DFT results

trigonal Zr$_2$GeSeS$_4$ (P3m1) was studied in HSE06, where its net magnetic moment μ equals 0.00 μ_B/atom.

Within PBEsol, monoclinic Cu$_2$Pt$_2$Ir (P2$_1$/m) is found to have a net magnetic moment μ of 0.00 μ_B/atom.

the hexagonal Hf$_7$B$_{10}$N$_2$ (10$\bar{1}$2) surface (P$\bar{6}$m2) was studied in r²SCAN, where its specific surface energy equals 3.32 J/m^2.

trinickel diborate kotoite was studied in r2SCAN+U, where its maximum on-site magnetic moment equals 1.71 μB, its net magnetization equals 0.00 T and its energy change from FM to the most stable non-FM ordering equals -5 meV per magnetic atom.

TiCoNiAl (F-43m) was studied in r²SCAN, where its net magnetic moment μ equals 0.50 μ_B/atom.

Within r2SCAN+rVV10, the tetragonal AlZnAgBaTe$_4$ (100) surface (I$\bar{4}$) is found to have an ionisation energy of 5.54 eV.

hexagonal GaHf$_5$Sb$_3$ (P6$_3$/mcm) was studied in r²SCAN, where its shear modulus of elasticity equals 74 GPa and its Young's modulus E equals 185 GPa.

Within r²SCAN, Rb2CuCl3 (Pnma) is found to have a net magnetic moment μ of 0.00 μ_B/atom.

hexagonal GaCo$_3$Ta$_2$ (P6$_3$/mmc) was studied in r²SCAN, where its net magnetic moment μ equals 1.04 μ_B/atom.

Within r²SCAN, the tetragonal Pd$_8$GeS (001) surface (P$\bar{4}$) is found to have a r2SCAN energy change on adsorption of H$_2$ without dissociation of -0.31 eV.

Within r²SCAN, the tetragonal Be$_7$C$_2$N$_2$ (100) surface (P$\bar{4}$m2) (remark: may be polar) is found to have a specific surface energy of 1.95 J/m^2.

RbCuSe (Pnma) was studied in r2SCAN+rVV10, where its density ρ equals 4.68 g/cm^3, its ΔE vs. competing phases equals 7 meV/atom and its cohesive energy E$_c$ equals 3.34 eV/atom.

Within r2SCAN+rVV10, the monoclinic Ga$_{18}$PtNi$_8$S$_{36}$ (001) surface (C2/m) is found to have a specific surface energy of 0.13 J/m^2.

Within r²SCAN, monoclinic Sn$_3$PdY$_3$ (C2/m) is found to have a shear modulus of elasticity of 41 GPa and a Young's modulus E of 104 GPa.

triclinic Mo$_6$CuCa$_{17}$O$_{35}$F (P1) was studied in r²SCAN, where its net magnetic moment μ equals 0.00 μ_B/atom.

Within HSE06, Cs3LuAs2 (Ibam) is found to have a calculated smallest direct gap of 1.15 eV and a calculated E$_g$ (with SOC) of 1.15 eV.

Within HSE06, trigonal Zn$_3$NiMgLi (P3m1) is found to have a net magnetic moment μ of 0.00 μ_B/atom.

Ba2SrLa2Cu2Ti3O15 (Pc) was studied in r2SCAN+U, where its mass of O$_2$ liberated in step 1 per unit mass of starting material equals 1.4 %.

The neutral Ge vacancy (V$_\text{Ge}$) in trigonal Ga$_2$Ge$_2$AsTe (P$\bar{3}$m1) was studied in r2SCAN+rVV10, where its change in total cell magnetization due to one vacancy equals 0.00 μB.

Cd2Sn2TeI6 (P-3m1) was studied in r2SCAN+rVV10, where its density ρ equals 5.59 g/cm^3, its ΔE vs. competing phases equals 14 meV/atom and its cohesive energy E$_c$ equals 2.46 eV/atom.

Within r²SCAN, rhombohedral Hg$_2$Os$_2$Zr$_3$ (R3) is found to have a ΔE$_f$ of -0.25 eV/atom.

orthorhombic Cu$_3$RhH (Imma) was studied in r²SCAN, where its density ρ equals 9.53 g/cm^3, its ΔE vs. competing phases equals -6 meV/atom, its cohesive energy E$_c$ equals 3.91 eV/atom and its DOS(E$_F$) equals 0.44 per eV per atom.

the tetragonal Al$_3$CuPN$_5$ (110) surface (P$\bar{4}$2$_1$m) was studied in r2SCAN+rVV10, where its specific surface energy equals 2.59 J/m^2.

triclinic SnCd$_{24}$Mg$_5$Se$_{30}$ (P1) was studied in HSEsol, where its net magnetic moment μ equals 0.00 μ_B/atom.

rhombohedral Ti$_9$Zn$_2$CdHgN$_8$ (R3m) was studied in r²SCAN, where its net magnetic moment μ equals 0.00 μ_B/atom.

Within r²SCAN, orthorhombic IrNb (Pmma) is found to have a ΔE$_f$ of -0.56 eV/atom.

rhombohedral Ta$_7$RhLaK$_7$O$_{24}$ (R3m) was studied in r²SCAN, where its density ρ equals 7.07 g/cm^3, its ΔE vs. competing phases equals 5 meV/atom and its cohesive energy E$_c$ equals 6.34 eV/atom.

Within r²SCAN, hexagonal InAs$_3$O$_9$ (P6$_3$/m) is found to have a ΔE$_f$ of -1.35 eV/atom.

Within r²SCAN, hexagonal Ru$_3$Co (P$\bar{6}$m2) is found to have a net magnetic moment μ of 0.41 μ_B/atom.

tetragonal TiAu$_2$K$_2$Te$_4$ (P4$_2$/mcm) was studied in r2SCAN+rVV10, where its volume per atom equals 31.1 Å³ per atom.

the Heusler InNi$_2$Mg (111) surface (Fm$\bar{3}$m) (non-spin-polarized) was studied in r²SCAN, where its specific surface energy equals 1.51 J/m^2.

hexagonal Mn$_5$Ge$_3$ (P6$_3$/mcm) was studied in r²SCAN, where its B$_0$ equals 104 GPa.